Calculated properties

Sb2As5P5 (Pm), 1 + 1 superlattice
functional: DFT-PBEsol
mean distance from P to its 2 nearest neighbours: 2.372 Å
mean distance from As to its 2 nearest neighbours: 2.480 Å